Calculations on Ag1 Ba1 Ir1 Ni1 (R3m, no. 160) with MACE-MPA-0 (machine-learned potential) yield a formation enthalpy of 0.03 eV per atom.
With GGA-PBEsol, we obtain for Ba2 H6 Mg1 (P-3m1, no. 164) a formation enthalpy of -0.52 eV per atom.
With GGA-PBEsol, we obtain for Pb6 Se5 (C2/m, no. 12) a formation enthalpy of -0.40 eV per atom.
With DFT-LDA, we obtain for Cu2 Pd2 Sn1 (I4mm, no. 107) a formation enthalpy of -0.18 eV per atom.
Calculations on Cu1 Mg1 Ru1 Sn1 (F-43m, no. 216) with BEEF-vdW yield a formation enthalpy of -0.06 eV per atom.
With r2SCAN+SOC, we obtain for Au2 Mg3 Sc2 Zn1 (P-4m2, no. 115) (remark: doubtful: it includes the strain energy of another functional's geometry) a formation enthalpy of -0.54 eV per atom.
Calculations on Fe3 Pb1 Si2 (P-6m2, no. 187) with MACE-MPA-0 (machine-learned potential) yield a formation enthalpy of 0.10 eV per atom.
With PET-OMat-S (machine-learned potential), we obtain for Ge1 Pt1 Zr1 (F-43m, no. 216) a formation enthalpy of -1.01 eV per atom.
With vdW-DF2, we obtain for Ag2 Li1 Na1 Se4 Zn2 (C222, no. 21) a formation enthalpy of -0.59 eV per atom.
With HSE, we obtain for barium metatantalate (Pbam, no. 55) a formation enthalpy of -3.12 eV per atom.
With GGA-PBEsol, we obtain for Ag1 In3 La2 (P3m1, no. 156) a formation enthalpy of -0.53 eV per atom.
With DFT-LDA, we obtain for Al7 Lu2 Mg1 (P-4m2, no. 115) a formation enthalpy of -0.15 eV per atom.
With r²SCAN, we obtain for MgZn2S2Te (P3m1) a formation enthalpy of -1.02 eV per atom.
Calculations on Ga3 Ge2 O14 Sb1 Sr3 (P321, no. 150) with SOGGA (remark: doubtful: it includes the strain energy of another functional's geometry) yield a formation enthalpy of -2.23 eV per atom.
With PBEsol+D3, we obtain for Al1 Ca1 Ga1 Te4 (Ama2, no. 40) (remark: doubtful: it includes the strain energy of another functional's geometry) a formation enthalpy of -0.70 eV per atom.
Calculations on MgAuZn (Pm) with GGA-PBEsol yield a formation enthalpy of -0.32 eV per atom.
Calculations on Cu3 Sn1 Sr2 (R-3m, no. 166) with HSE yield a formation enthalpy of -0.12 eV per atom.
Calculations on SrCa2SSe2 (Immm) with r²SCAN yield a formation enthalpy of -2.37 eV per atom.
With r2SCAN+D3(BJ), we obtain for Bi1 Cl6 Tl1 (P312, no. 149) a formation enthalpy of -1.05 eV per atom.
With HSE, we obtain for Hf1 N4 Ti2 V1 (Pmmm, no. 47) (remark: doubtful: it includes the strain energy of another functional's geometry) a formation enthalpy of -1.59 eV per atom.
Calculations on Ba2 F1 In1 O3 (P4/nmm, no. 129) with SevenNet-l3i5 (machine-learned potential) yield a formation enthalpy of -2.53 eV per atom.
With GGA-PBEsol, we obtain for HgPb3S3Se (Pmmm) a formation enthalpy of -0.41 eV per atom.
With GGA-PBEsol, we obtain for K2NaZnF6 (Fm-3m) a formation enthalpy of -2.40 eV per atom.
Calculations on Re3 S4 Se1 Te1 (Cm, no. 8) with DFT-LDA (remark: doubtful: it includes the strain energy of another functional's geometry) yield a formation enthalpy of -0.36 eV per atom.
With GGA-PBEsol, we obtain for Al3 Si2 Ti3 Zn1 (P-62m, no. 189) a formation enthalpy of -0.45 eV per atom.
Calculations on GaAl7N4Sb4 (R3m) with SOGGA11 (remark: doubtful: it includes the strain energy of another functional's geometry) yield a formation enthalpy of -0.51 eV per atom.
Calculations on Al4 As1 P3 (P-4m2, no. 115) with HSE yield a formation enthalpy of -0.70 eV per atom.
With GGA-PBEsol, we obtain for gallium tantalate (Cmmm, no. 65) a formation enthalpy of -2.50 eV per atom.
With r²SCAN, we obtain for Ge1 O4 Pb3 (I4mm, no. 107) a formation enthalpy of -1.21 eV per atom.
Calculations on In4 Mg1 Pd2 Sr1 (Immm, no. 71) with SevenNet-0 (machine-learned potential) yield a formation enthalpy of -0.52 eV per atom.
With MACE-MPA-0 (machine-learned potential), we obtain for As2 B4 In1 N3 (R3m, no. 160) (remark: doubtful: it relaxed to a cell whose proportions differ from the given one's by over 8%) a formation enthalpy of 0.07 eV per atom.
With PET-MAD-S 1.6 (machine-learned potential), we obtain for ZnY3N (Pm-3m) a formation enthalpy of -0.92 eV per atom.